First-principles data

At the r²SCAN level, SrGaC [C2/m] shows an elastic constant (C44) of 27.4 GPa, an elastic constant (C55) of 32.8 GPa, an elastic constant (C66) of 28.3 GPa, an elastic constant (C15) of 13.7 GPa, an elastic constant (C25) of -2.5 GPa and an elastic constant (C35) of 2.5 GPa.